Heusler FeCo2In in Fm-3m, -1% uniaxial strain along [111] by PBEsol → mean Fermi speed 5.665 10⁵ m/s, maximum local spin moment 2.789 μB, energy difference ΔE with respect to the unstrained lattice 1.085 meV per atom, uniaxial normal stress (compression negative) -2.687 GPa
manganese telluride in P6₃/mmc by vdW-DF → mean Fermi speed 2.900 10⁵ m/s, maximum local spin moment 4.036 μB [observed: ordered moment = 5 μB (NiAs type, for Mn)]
Cu1 Nb1 in Pm-3m by PBEsol → mean Fermi speed 4.165 10⁵ m/s
L12 LaPb₃ in Pm-3m by LDA (remark: doubtful) → mean Fermi speed 5.262 10⁵ m/s
bcc silver by r2SCAN → mean Fermi speed 14.70 10⁵ m/s
ZnSe in Fm-3m by PBE+D3(BJ) → mean Fermi speed 4.907 10⁵ m/s
Ag1 Cu2 In1 in P4/mmm by PBEsol+D3 (remark: doubtful) → mean Fermi speed 11.42 10⁵ m/s
Al1 In1 N1 Sb1 in P3m1 by PW91 (remark: doubtful) → mean Fermi speed 4.470 10⁵ m/s